{"compound": "La2BeSb4", "space_group": "No. 115", "method": "r2SCAN+rVV10", "La-site V_zz [×10²¹ V/m²]": -4.72, "lanthanum electric field gradient (EFG) asymmetry parameter": 0.47, "magnitude of C_Q(La) [MHz]": 23.5, "highest pure quadrupole resonance frequency of lanthanum [MHz]": 4.92, "Be-site V_zz [×10²¹ V/m²]": 0.12, "beryllium electric field gradient (EFG) asymmetry parameter": 0.00}
{"compound": "Cu3TaTe4", "space_group": "No. 215", "method": "r2SCAN+rVV10", "Cu-site V_zz [×10²¹ V/m²]": -1.90, "copper electric field gradient (EFG) asymmetry parameter": 0.00, "magnitude of C_Q(Cu) [MHz]": 10.1, "highest pure quadrupole resonance frequency of copper [MHz]": 5.07, "Ta-site V_zz [×10²¹ V/m²]": 0.00, "Te-site V_zz [×10²¹ V/m²]": -11.9}
{"compound": "YbSnI4", "space_group": "No. 10", "method": "r2SCAN+rVV10", "Sn-site V_zz [×10²¹ V/m²]": 1.06, "tin electric field gradient (EFG) asymmetry parameter": 0.57}
{"compound": "LiAg3Np2S6", "space_group": "C2/m", "method": "r²SCAN", "Li-site V_zz [×10²¹ V/m²]": 0.022, "lithium electric field gradient (EFG) asymmetry parameter": 0.66, "magnitude of C_Q(Li) [MHz]": 0.021, "highest pure quadrupole resonance frequency of lithium [MHz]": 0.011}